Calculations on Ca2CoTaO6 in P21/c with r2SCAN+U yield a mass per unit volume of 6.26 g/cm^3 and an energy relative to the most stable decomposition products of 21 meV/atom.

With HSE06, we obtain for cubic cobalt gallate (CoGa$_2$O$_4$) in Fd$\bar{3}$m, No. 227 a computed smallest direct band-gap energy E$_g$,dir of 3.74 eV and a computed band gap with SOC of 3.57 eV. Measurements on CoGa2O4 (Fd-3m) find an optical gap of 3.55 eV (spinel, single crystal, pseudo-direct, optical absorption).

With r2SCAN, we obtain for Mn as a dilute alloying solute in orthorhombic C2 Si1 Ta4 in Cmcm, No. 63 an E$_{sol}$(Mn) of -0.06 eV, a Mn dissolution enthalpy under solute-saturated conditions of 0.53 eV and a Mn impurity relaxation volume Ω$_{rel}$ of -3.4 Å^3.

With the study of a defect (r2SCAN, against HSE06's band edges), we obtain for a Cl interstitial in monoclinic Al1 Ga2 In1 O6 in C2/c, No. 15 an E$_{form}$ (mid-gap Fermi level, growth conditions favoring the defect) of 5.36 eV and an interstitial E$_f$ at E$_F$ = E$_g$/2 (elemental chemical potential) of 4.16 eV.

Calculations on orthorhombic stannous telluride (SnTe) in Cmcm, No. 63 with optB86b-vdW yield a mass per unit volume of 6.47 g/cm^3 and an energy relative to the most stable decomposition products of 33 meV/atom. As measured, SnTe (Fm-3m) has a density of 6.45 g/cm³ (298 K).

With r2SCAN, we obtain for rhombohedral Ag2 O11 Ta4 in R$\bar{3}$c, No. 167 a formation energy of -2.6 eV atom⁻¹.

With r2SCAN+rVV10, we obtain for the (11$\bar{2}$6) face of rhombohedral As1 Cu1 Ge1 Te1 in R3m, No. 160 an E$_{surf}$ of 0.6 J m⁻².

Calculations on orthorhombic La4 Pt3 Si1 in Pmm2, No. 25 with r2SCAN+rVV10 yield a mass per unit volume of 9.59 g/cm^3, an energy relative to the most stable decomposition products of 26 meV/atom, a cohesion energy of 6.12 eV atom⁻¹ and a density of states at the Fermi level of 0.65 per eV per atom.

With HSE06+D3, we obtain for tetragonal Cu2 Ge1 Mg1 Te4 in I$\bar{4}$2m, No. 121 a computed electronic band gap of 1.0 eV.

Calculations on tetragonal O8 Sr1 Te3 in P4$_2$/m, No. 84 with r2SCAN yield a mass per unit volume of 6.24 g/cm^3, an energy relative to the most stable decomposition products of -24 meV/atom and a cohesion energy of 4.15 eV atom⁻¹.

With the study of a defect in DD-RSH-CAM (on r2SCAN's structures), we obtain for a Cl interstitial in rhombohedral Ba1 O2 Sr1 in R$\bar{3}$m, No. 166 a donor level below the CBM (DD-RSH-CAM) of 3.90 eV, an E$_A$ − E$_{VBM}$ of the defect (DD-RSH-CAM) of 2.91 eV and a deepest defect level from the nearest band edge (DD-RSH-CAM) of 2.46 eV.

Calculations on tetragonal N3 Y1 Zr2 in I4/mmm, No. 139 with r2SCAN yield a meta-GGA (r2SCAN) adsorption energy for *F of -2.558 eV.